First-principles data

Q: What does r2SCAN+rVV10 give for the reaction O-Co(C5H5)* + iPrOH → O-Co(OiPr)* + CpH (co-reactant's ligand exchange; following O-H* + CoCp2 → O-Co(C5H5)* + CpH; the grafted Co is bonded to one O and one OH of the surface) on α-cristobalite SiO2(101) surface with a single-silanol density of 4.9 nm⁻² (cell cross-section 1.63 nm² parallel to the surface) (remark: the reference surface isn't in its lowest form; the reference surface relaxed to a lower form)?
A: The difference in zero-point energy between the transition state and the adsorbed state is -0.13 eV, the zero-point correction to E_TS, with the separated reactants as the zero of energy is -0.10 eV and the zero-point energy correction to the adsorption energy before reaction is 0.03 eV.